| formula | functional | remark | adatom adsorption energy, E_ads = E(slab+atom) − E(slab) − E(atom) [eV] |
|---|---|---|---|
| single Ru self-adatom on Ru(0001) under 3% biaxial compression | RPBE | the same calculation in r2SCAN+rVV10 missed its lab check on metal adatoms; functionals disagree on its spin | -4.568 |
| single Ru atom adsorbed on a pseudomorphic Pd bilayer on Mo(110) | DFT-PBEsol | the same calculation in r2SCAN+rVV10 missed its lab check on metal adatoms; the adatom is metastable, as it's lower once it enters or rearranges the surface; the adatom is partly embedded, or the surface buckles under it; probably depends on the cell's size; the added element's arrangement is assumed | -5.164 |
| a single Mo adatom on Cu(100) with Mn in a quarter of its top layer | DFT-PBEsol | the same calculation in r2SCAN+rVV10 missed its lab check on metal adatoms; functionals disagree on its spin; the added element's arrangement is assumed | -4.321 |
| isolated Ru_ad on Ta(110) (biaxial tension, ε = 1.5%) | DFT-PBEsol | the same calculation in r2SCAN+rVV10 missed its lab check on metal adatoms | -7.791 |
| a single Mo adatom on W(110) under 3% of biaxial tension | DFT-PBEsol | the same calculation in r2SCAN+rVV10 missed its lab check on metal adatoms | -6.453 |